Calculated properties

formula & case & method & ΔE_vac (adsorbate-covered minus adsorbate-free surface) [eV] \\
\hline
clean monoclinic HfO2(-111) surface & intact adsorbed BuSH, surface coverage 0.76 nm⁻² & r2SCAN on r2SCAN+rVV10 geometries & -0.34 \\